Computed values

With an optimally tuned hybrid (PBE-based, with a spin-orbit correction), we obtain for ordered CuIn₀.₅Al₀.₅Se₁.₅S₀.₅ (P1) a theoretical energy difference ΔEg between the smallest direct and fundamental band gaps using the optimally tuned (OT) hybrid of 0.00 eV.
With an optimally tuned hybrid (PBE-based), we obtain for MgSO₄ (magnesium sulphate) (Cmcm) a theoretical energy difference ΔEg between the smallest direct and fundamental band gaps using the optimally tuned (OT) hybrid of 0.09 eV, a tuned short-range Fock exchange fraction α of 37.6 % and a Wannier spread Ω of the orbital used for tuning of 1.52 Å².
With an optimally tuned hybrid (PBE-based, with a spin-orbit correction), we obtain for PtGeSe (Pca21) a theoretical energy difference ΔEg between the smallest direct and fundamental band gaps using the optimally tuned (OT) hybrid of 0.54 eV.
Calculations on Ba₂Ti₃Nb₄O₁₈ (P2₁/c) with an optimally tuned hybrid (PBE-based, with a spin-orbit correction) yield a theoretical energy difference ΔEg between the smallest direct and fundamental band gaps using the optimally tuned (OT) hybrid of 0.09 eV.